First-principles data

According to LDA, a sheet of Bi$_{2}$Ga$_{2}$As$_{3}$Br$_{3}$ has a computed E$_{gap}$ of 0.83 eV.
At the LDA level, Sn5ZnSe6 (R3) (remark: doubtful: it includes the strain energy of another functional's geometry) shows a formation energy per atom of -0.20 eV/atom.
At the LDA level, tetragonal ScInN$_{2}$ (P4/mmm, no. 123) (+1.2% strain applied along the [110] axis) shows a mean atomic volume of 11.8 Å³/atom.
At the PET-OMat-S (machine-learned potential) level, rhombohedral In$_{2}$Ga$_{2}$AlP$_{5}$ (R3m, no. 160) (-1.2% (0001) biaxial strain) shows a total energy per atom referenced to zero strain of 3.084 meV atom⁻¹ and an average in-plane normal stress (+ tensile, − compressive) of -1.836 GPa.